When Al1 Mg4 Sn3 Sr2 (P-4m2) is calculated with r²SCAN, the ħω_p is 3.77 eV, the root-mean-square Fermi velocity is 7.64 ×10⁵ m/s, the ρ_0λ product is 30.2 ×10⁻¹⁶ Ω m², the minimum plasma frequency is 0.81 eV, the maximum Drude plasma frequency is 4.58 eV and the best-axis ρλ is 20.8 ×10⁻¹⁶ Ω m².
When C20H36I2N4NiO2 (P-1) is calculated with r2SCAN+rVV10, the 2p orbital population per C atom (occupied states) is 2.9, the DOS-weighted average of E − E_VBM over occupied C 2p states is -5.80 eV, the 2p orbital population per O atom (occupied states) is 4.3, the DOS-weighted average of E − E_VBM over occupied O 2p states is -4.77 eV, the 5p orbital population per I atom (occupied states) is 5.4 and the DOS-weighted average of E − E_VBM over occupied I 5p states is -1.75 eV.
When Bi4F15 (R-3c) is calculated with HSE06, the calculated band gap in one spin channel is 2.07 eV.
When C2 Ca2 Co1 N2 (Ibam) is calculated with r²SCAN, the first-neighbor distance r(C–N) is 1.29 angstrom, the first-neighbor distance r(Co–C) is 1.90 angstrom and the first-neighbor distance r(Ca–N) is 2.38 angstrom.
We ran r2SCAN with spin–orbit coupling on As2 Ga1 In1 (I-42d) and found that its valence-band Δ_SO is 0.33 eV, its magnitude of the valence-band spin splitting is 0.00 meV and its CB spin splitting is 0.00 meV.
We ran r²SCAN on Ga2 In1 Mg5 (Imm2) and found that its elastic modulus c11 is 77.9 GPa, its elastic modulus c12 is 49.5 GPa, its elastic modulus c13 is 22.6 GPa, its elastic modulus c22 is 48.7 GPa, its elastic modulus c23 is 47.8 GPa and its elastic modulus c33 is 67.0 GPa.
When F2 Mn1 O4 P1 Ra1 (P2_1/c) is calculated with r2SCAN+U, the net magnetization is 0.00 μ_B/atom.
When monoclinic double perovskite strontium cobalt tungstate is calculated with r2SCAN+U, the strontium electric field gradient (V_zz) is -3.30 ×10²¹ V/m², the strontium electric field gradient (EFG) asymmetry parameter is 0.62, the unsigned quadrupole coupling constant (QCC) of Sr is 24.4 MHz, the highest Sr NQR frequency is 3.93 MHz, the cobalt electric field gradient (V_zz) is 10.2 ×10²¹ V/m² and the cobalt electric field gradient (EFG) asymmetry parameter is 0.07.
We ran r2SCAN+rVV10 on Bi1 Mg5 Sb2 (Immm) and found that its mean interband ε″ (800–2500 nm) is 15.
We ran r²SCAN on Pd1 Y1 Zn1 (Cmcm) and found that its ħω_p is 4.67 eV, its root-mean-square Fermi velocity is 5.62 ×10⁵ m/s, its ρ_0λ product is 14.2 ×10⁻¹⁶ Ω m², its minimum plasma frequency is 4.03 eV, its maximum Drude plasma frequency is 5.60 eV and its best-axis ρλ is 11.3 ×10⁻¹⁶ Ω m².
We ran r²SCAN on YRu2Zn20 (Fd-3m) and found that its 4d orbital population per Y atom (occupied states) is 3.4, its occupied Y 4d band centre relative to E_F is -1.78 eV, its 4d orbital population per Ru atom (occupied states) is 8.1, its occupied Ru 4d band centre relative to E_F is -2.23 eV, its 3d orbital population per Zn atom (occupied states) is 10 and its occupied Zn 3d band centre relative to E_F is -7.34 eV.
We ran r²SCAN on Fe4 Pd3 Rh2 (P-3m1) and found that its L* is 81, its a* is 0.00, its CIE b* is 1 and its C* (CIELAB color) is 1.
When Li2Be2O3 (C2/c) is calculated with HSE06, the calculated direct gap E_g^dir is 8.47 eV and the calculated E_g^SOC is 8.47 eV.
We ran r²SCAN on Ni5Pt4Cu (C2/m) and found that its volume magnetization μ_0M is 0.50 T and its spin polarization ratio at the Fermi level is -55 %.
We ran r²SCAN on Ca5 Ni4 (C2/m) and found that its shortest Ni–Ni distance is 2.27 angstrom and its first-neighbor distance r(Ca–Ni) is 2.83 angstrom.
We ran r²SCAN on Al2 Ga2 Mg1 Sr1 (P-3m1) and found that its absorptive part of the interband relative permittivity at 3 eV is 13 and its absorptive part of the interband relative permittivity at 5 eV is 7.2.